Computed values

DFT-PBEsol gives Al2In2P3As (space group Amm2) a formation energy referenced to the Amm2 phases of In4P3As and Al4P3As of 10.22 meV per atom.